First-principles data

With r2SCAN, we obtain for Ti<sub>4</sub>SnC<sub>2</sub> (space group R-3m) a theoretical band gap with spin-orbit coupling of 0.00 eV.
With r2SCAN+rVV10, we obtain for FeTaNb<sub>2</sub>Se<sub>10</sub> (space group Pm) a theoretical band gap with spin-orbit coupling of 0.00 eV.
With r2SCAN, we obtain for La<sub>3</sub>Pd<sub>2</sub>Pt<sub>2</sub>Ge<sub>4</sub> (space group Immm) a theoretical band gap with spin-orbit coupling of 0.00 eV.
With HSE06, we obtain for TiTe<sub>3</sub> (space group P2<sub>1</sub>/m) a theoretical band gap with spin-orbit coupling of 0.00 eV.
With r2SCAN+rVV10, we obtain for La3SbTe2 (space group C2/c) a theoretical band gap with spin-orbit coupling of 0.00 eV.
With HSE06, we obtain for LaIrI (space group P-3m1) a theoretical band gap with spin-orbit coupling of 0.00 eV.
Calculations on Pt<sub>2</sub>Cu<sub>3</sub> (space group C2/m) with r2SCAN yield a theoretical band gap with spin-orbit coupling of 0.00 eV.
Calculations on Pt<sub>2</sub>ZnIn (space group I4/mmm) with r2SCAN yield a theoretical band gap with spin-orbit coupling of 0.00 eV.
With r2SCAN, we obtain for Ba<sub>3</sub>PtAg<sub>2</sub> (space group P2/m) a theoretical band gap with spin-orbit coupling of 0.00 eV.
Calculations on FeTeSe (space group P2/m) with r2SCAN yield a theoretical band gap with spin-orbit coupling of 0.00 eV.
With r2SCAN, we obtain for TiAuZn<sub>2</sub> (space group F-43m) a theoretical band gap with spin-orbit coupling of 0.00 eV.
With HSE06, we obtain for Y6Sn2TeSe3 (space group C2/m) a theoretical band gap with spin-orbit coupling of 0.00 eV.
With r2SCAN, we obtain for Hf<sub>2</sub>Zr<sub>3</sub>Fe<sub>2</sub> (space group C2/m) a theoretical band gap with spin-orbit coupling of 0.00 eV.
Calculations on Sn<sub>2</sub>Se<sub>2</sub>S (space group Cmc2<sub>1</sub>) with r2SCAN+rVV10 yield a theoretical band gap with spin-orbit coupling of 0.00 eV.
With HSE06, we obtain for ZrTe<sub>2</sub> (space group R-3m) a theoretical band gap with spin-orbit coupling of 0.00 eV.
With r2SCAN, we obtain for Cu<sub>5</sub>Au<sub>6</sub>Sb (space group P2/m) a theoretical band gap with spin-orbit coupling of 0.00 eV.